Calculations on aluminum-site calcium (CaAl) in cubic rhodium aluminide (RhAl) (Pm3̄m, no. 221) (element-rich limits at μi = μi(pure element) or where a vacancy formation energy reaches zero, other compounds neglected) with PBEsol on r2SCAN geometries (remark: not checked against measurements) yield a heat of solution of bulk calcium at the Rh-rich limit of -0.17 eV and a heat of solution of bulk calcium at the Al-rich limit of 1.77 eV.
With r2SCAN ΔSCF, we obtain for an In atom (neighbours O at 2.10, 2.14, 2.17, 2.25 and 2.33 Å; H at 1.90 Å; nearest metal In at 3.05 Å; 1.9 Å from the defect) at interstitial H (charge -1; as H on metal; nearest metals In at 1.9 Å, In at 2.0 Å, Zn at 2.3 Å, Zn at 2.8 Å and In at 3.2 Å) in a-In–Ga–Zn–O with cation ratio In:Ga:Zn = 3:1:2 (remark: not checked against measurements; a learned potential made the glass; usually not the lowest form at this charge; without the cell's charged background, about 0.2 eV higher per unit of positive charge) a ΔBE(In 3d) relative to the In mean in the defect-free film of -0.03 eV.
Calculations on brittle cleavage parallel to the (112̄0) crystallographic plane of trigonal silicon dioxide (SiO₂) (P3₁21, no. 152) (α-quartz, corrugated cleavage surfaces interlocking by 1.05 Å, both O-terminated) with r²SCAN yield a cleavage stress σ at an opening of 1.05 Å (unrelaxed) of 42.6 GPa, a cleavage stress σ at an opening of 1.4 Å (unrelaxed) of 29.2 GPa, a cleavage stress σ at an opening of 1.9 Å (unrelaxed) of 12.7 GPa, a cleavage stress σ at an opening of 2.6 Å (unrelaxed) of 2.72 GPa and a cleavage stress σ at an opening of 3.6 Å (unrelaxed) of 0.47 GPa.
With ωB97X-D3(BJ), we obtain for gaseous NbCp(CO)4 a net dipole moment of 3.51 D.